| Formula | Case | Method | Result |
|---|---|---|---|
| [Cu(NH3)3(OH)]+ in water | square planar, doublet | ωB97M-V/SMD//B3LYP-D4 with no outer waters | HOMO energy -9.322 eV; LUMO energy (may be a diffuse state) 0.065 eV; continuum solvation energy -318.6 kJ/mol; dipole moment (about the center of mass) 10.11 D |
| Fe(C6H5O3)(H2O)4²⁺ (aq) | octahedral, sextet, ligand bound by 1 carbonyl O and 1 phenolic O; ligand, in any protonation state: maltolate | ωB97M-V/SMD//B3LYP-D4 with no outer waters | HOMO energy -8.947 eV; LUMO energy (may be a diffuse state) -1.979 eV; continuum solvation energy -809.0 kJ/mol; dipole moment (about the center of mass) 13.62 D |
| uncharged aqueous species [MoO2(C2H3O2)(OH)(H2O)2] | distorted octahedral, singlet, ligand bound by 1 carboxyl O; ligand, in any protonation state: acetate | ωB97M-V/SMD//B3LYP-D4 with no outer waters | HOMO energy -10.746 eV; LUMO energy (may be a diffuse state) -0.077 eV; continuum solvation energy -130.2 kJ/mol; dipole moment 10.59 D |
| [Bi(H2O)8]3+ in water | square antiprismatic, singlet | ωB97M-V/SMD//B3LYP-D4 with no outer waters | HOMO energy -11.112 eV; LUMO energy (may be a diffuse state) 0.342 eV; continuum solvation energy -1848.2 kJ/mol; dipole moment (about the center of mass) 4.78 D |
| aqueous [Ti(C2O4)(OH)(H2O)3]⁺ | distorted octahedral, singlet, ligand bound by 2 carboxyl O; ligand, in any protonation state: oxalate | ωB97M-V/SMD//B3LYP-D4 with no outer waters | HOMO energy -10.559 eV; LUMO energy (may be a diffuse state) -0.950 eV; continuum solvation energy -477.8 kJ/mol; dipole moment (about the center of mass) 24.72 D |
| aqueous [CrO2(O2)(OH)]⁻ ion | roughly trigonal bipyramidal, singlet, ligand bound by 2 O; ligand, in any protonation state: peroxide | ωB97M-V/SMD//B3LYP-D4 with no outer waters | HOMO energy -9.534 eV; LUMO energy (may be a diffuse state) -0.587 eV; continuum solvation energy -247.6 kJ/mol; dipole moment (about the center of mass) 1.77 D |
| Ga(C2H4NO2)(H2O)4²⁺ (aq) | octahedral, singlet, ligand bound by 1 amine N and 1 carboxyl O; ligand, in any protonation state: glycinate | ωB97M-V/SMD//B3LYP-D4 with no outer waters | HOMO energy -10.547 eV; LUMO energy (may be a diffuse state) 0.218 eV; continuum solvation energy -1090.0 kJ/mol; dipole moment (about the center of mass) 22.87 D |
| Pb(NH3)(H2O)5²⁺ (aq) | distorted pentagonal pyramidal, singlet | ωB97M-V/SMD//B3LYP-D4 with no outer waters | HOMO energy -10.588 eV; LUMO energy (may be a diffuse state) 0.490 eV; continuum solvation energy -902.2 kJ/mol; dipole moment (about the center of mass) 8.57 D |
| aqueous [ZnCl3(OH)]²⁻ | tetrahedral, singlet | ωB97M-V/SMD//B3LYP-D4 with no outer waters | HOMO energy -9.489 eV; LUMO energy (may be a diffuse state) 0.962 eV; continuum solvation energy -758.6 kJ/mol; dipole moment (about the center of mass) 1.85 D |
| [Cr(NH3)2(H2O)4]3+ in water | octahedral, quartet | ωB97M-V/SMD//B3LYP-D4 with no outer waters | HOMO energy -12.146 eV; LUMO energy (may be a diffuse state) -0.262 eV; continuum solvation energy -1923.1 kJ/mol; dipole moment (about the center of mass) 3.20 D |
| uncharged aqueous species [Pb(OH)2(H2O)2] | distorted seesaw, singlet | ωB97M-V/SMD//B3LYP-D4 with no outer waters | HOMO energy -9.235 eV; LUMO energy (may be a diffuse state) 0.785 eV; continuum solvation energy -151.2 kJ/mol; dipole moment 7.54 D |
| uncharged aqueous species [Ag(HSO4)(H2O)3] | roughly tetrahedral, singlet, ligand bound by 1 sulfuryl O, protonated at sulfuryl O; ligand, in any protonation state: sulfate | ωB97M-V/SMD//B3LYP-D4 with no outer waters | HOMO energy -10.002 eV; LUMO energy (may be a diffuse state) 0.269 eV; continuum solvation energy -222.4 kJ/mol; dipole moment 21.61 D |